formula, system, method, remark, "initial-state ΔEB(N 1s), defective minus perfect crystal, for a single atom 2.0 Å from the defect centre (lower signed value of 2 site types there) [eV]", "initial-state N 1s core-level binding energy shift relative to the pristine crystal, averaged over 3 atoms at 2.0 Å from the defect center (higher value of 2 inequivalent site types at that distance) [eV]", "initial-state chemical shift of the nitrogen 1s binding energy for one atom 3.1 Å from the centre of the defect, referenced to the perfect lattice [eV]"
gallium mononitride, "Os replacing Ga (Os_Ga), q = +1", DFT-r2SCAN, such values missed their lab check, 1.06, 1.18, 0.56